[r2SCAN+rVV10] O2 Sn1 in Pbca, orthorhombic, (001) plane strained biaxially by +1%: strain energy = 2.589 meV/atom, average in-plane stress (σ_xx + σ_yy)/2 (tensile > 0) = 3.447 GPa
[r²SCAN] 3R-CuGaO2, (10-10) plane strained biaxially by +1%: strain energy = 2.771 meV/atom, average in-plane stress (σ_xx + σ_yy)/2 (tensile > 0) = 4.013 GPa
[r²SCAN] MgZnO2 in P-6m2, +2% biaxial strain in the (10-10) plane: strain energy = 4.448 meV/atom, average in-plane stress (σ_xx + σ_yy)/2 (tensile > 0) = 3.258 GPa
[r²SCAN] In2GaAlAs3P in Cm, -1% biaxial strain in the (001) plane: strain energy = 1.905 meV/atom, average in-plane stress (σ_xx + σ_yy)/2 (tensile > 0) = -1.241 GPa
[r²SCAN] Mg1 O3 Zn2 in I-4m2, tetragonal, (110) plane strained biaxially by -0.75%: strain energy = 0.480 meV/atom, average in-plane stress (σ_xx + σ_yy)/2 (tensile > 0) = -0.820 GPa
[r²SCAN] F1 Li1 in Fm-3m, cubic, (110) plane strained biaxially by -0.8%: strain energy = 0.954 meV/atom, average in-plane stress (σ_xx + σ_yy)/2 (tensile > 0) = -1.635 GPa
[PET-OMAD-S (machine-learned potential)] Ba2 Ga2 Nb1 O10 Ta1 in P-1, triclinic, (001) plane strained biaxially by -1.2%: strain energy = 1.903 meV/atom, average in-plane stress (σ_xx + σ_yy)/2 (tensile > 0) = -1.696 GPa
[r2SCAN+D3(BJ)] 2H-WSe2 in P63/mmc, +3.6% shear strain between [11-20] and [1-100]: strain energy = 6.721 meV/atom, tangential stress = 2.909 GPa
[PET-MAD-S 1.6 (machine-learned potential)] La1 O10 Pd4 Y3 in Pm, monoclinic, (001) plane strained biaxially by +1.2%: strain energy = 2.621 meV/atom, average in-plane stress (σ_xx + σ_yy)/2 (tensile > 0) = 2.601 GPa
[r²SCAN] Al1 Nb1 O6 Sr2 in I4/m, tetragonal, uniaxial strain ∥ [110]: +2.4%, transverse dimensions constant (remark: doubtful): strain energy = 6.185 meV/atom, applied uniaxial stress (σ > 0 for tension) = 6.676 GPa
[MACE-MPA-0 (machine-learned potential)] Al4 Ge2 La1 Ni1 in R-3m, rhombohedral, +2% (0001) biaxial strain, out-of-plane dimension fixed: strain energy = 8.188 meV/atom, average in-plane stress (σ_xx + σ_yy)/2 (tensile > 0) = 3.170 GPa
[LDA] rhombohedral Sb, (11-20) plane strained biaxially by +0.5%: strain energy = 0.377 meV/atom, average in-plane stress (σ_xx + σ_yy)/2 (tensile > 0) = 0.414 GPa
[SevenNet-0 (machine-learned potential)] Cu4 Mg1 P2 in P4_2/mnm, tetragonal, (001) plane strained biaxially by -1.6%: strain energy = 2.788 meV/atom, average in-plane stress (σ_xx + σ_yy)/2 (tensile > 0) = -2.118 GPa
[vdW-DF2] BaSn2O3 in C2/c, +2.25% shear strain between [001] and [010]: strain energy = 0.564 meV/atom, tangential stress = 0.337 GPa
[GGA-PBEsol] Cl1 Sb1 Sr4 Te2 in I4/mmm, tetragonal, (100) plane strained biaxially by +1.2%: strain energy = 2.397 meV/atom, average in-plane stress (σ_xx + σ_yy)/2 (tensile > 0) = 0.887 GPa
[r2SCAN+rVV10] tetragonal PbO, uniaxial strain ∥ [001]: +3%, transverse dimensions constant (remark: doubtful: the pseudopotential, basis or grid may have caused an error): strain energy = 0.554 meV/atom, applied uniaxial stress (σ > 0 for tension) = 0.617 GPa
[GFN1-xTB (tight binding)] Al4 As2 In1 P3 in Imm2, orthorhombic, (001) plane strained biaxially by -1.2%: strain energy = 1.809 meV/atom, average in-plane stress (σ_xx + σ_yy)/2 (tensile > 0) = -1.104 GPa
[GGA-PBEsol] half-Heusler TiPtGe, (110) plane strained biaxially by +3%: strain energy = 24.80 meV/atom, average in-plane stress (σ_xx + σ_yy)/2 (tensile > 0) = 7.296 GPa
[PET-OMAD-S (machine-learned potential)] Cd2Mg2SeTe3 in P3m1, +1.5% shear strain between [1-100] and [11-20]: strain energy = 0.221 meV/atom, tangential stress = 0.162 GPa
[GFN1-xTB (tight binding)] C1 Si1 in P3m1, trigonal, (11-20) plane strained biaxially by +3%: strain energy = 27.90 meV/atom, average in-plane stress (σ_xx + σ_yy)/2 (tensile > 0) = 12.68 GPa
[GGA-PBEsol] double perovskite Sr2AlTaO6 in Fm-3m, +3% biaxial strain in the (110) plane: strain energy = 23.12 meV/atom, average in-plane stress (σ_xx + σ_yy)/2 (tensile > 0) = 10.01 GPa
[SOGGA] As1 B2 Sb1 in R3m, rhombohedral, -3% [1-100] uniaxial strain: strain energy = 11.14 meV/atom, applied uniaxial stress (σ > 0 for tension) = -7.604 GPa
[PET-OMAD-S (machine-learned potential)] O12 Sc5 W1 Y1 in P1, triclinic, +2% (001) biaxial strain, out-of-plane dimension fixed: strain energy = 10.72 meV/atom, average in-plane stress (σ_xx + σ_yy)/2 (tensile > 0) = 7.059 GPa
[r2SCAN+D3(BJ)] H1 Mg1 P1 Ra1 in P3m1, trigonal, (0001) plane strained biaxially by -1%: strain energy = 1.668 meV/atom, average in-plane stress (σ_xx + σ_yy)/2 (tensile > 0) = -1.198 GPa
[PET-OMat-S+D3(BJ) (machine-learned potential)] rock-salt ZnO in Fm-3m, cubic, -0.75% [001] uniaxial strain: strain energy = 0.241 meV/atom, applied uniaxial stress (σ > 0 for tension) = -0.998 GPa
[r²SCAN] N2 Si1 Zn1 in R-3m, rhombohedral, +1.5% [0001] uniaxial strain: strain energy = 3.047 meV/atom, applied uniaxial stress (σ > 0 for tension) = 7.508 GPa
[r²SCAN] Al5 As4 Bi3 In2 in R3m, rhombohedral, -0.8% [1-100] uniaxial strain: strain energy = 0.429 meV/atom, applied uniaxial stress (σ > 0 for tension) = -0.603 GPa
[EAM (force field)] Pd2 W1 in Immm, orthorhombic, (001) plane strained biaxially by +2%: strain energy = 10.96 meV/atom, average in-plane stress (σ_xx + σ_yy)/2 (tensile > 0) = 5.369 GPa
[rev-vdW-DF2] NiAs-type MgTe in P6_3/mmc, hexagonal, shear strain of +1.5% between the [1-100] and [11-20] directions: strain energy = 0.377 meV/atom, tangential stress = 0.311 GPa
[GGA-PBEsol] LiTlZrF6 in P312, -1.5% biaxial strain in the (0001) plane: strain energy = 1.273 meV/atom, average in-plane stress (σ_xx + σ_yy)/2 (tensile > 0) = -0.813 GPa
[GGA-PBEsol] Ge5 S1 Se2 Te2 in R3m, rhombohedral, +2% (0001) biaxial strain, out-of-plane dimension fixed: strain energy = 7.710 meV/atom, average in-plane stress (σ_xx + σ_yy)/2 (tensile > 0) = 2.559 GPa
[PET-OMat-S (machine-learned potential)] chalcopyrite ZnSnP2 in I-42d, tetragonal, -3% [110] uniaxial strain: strain energy = 7.109 meV/atom, applied uniaxial stress (σ > 0 for tension) = -3.294 GPa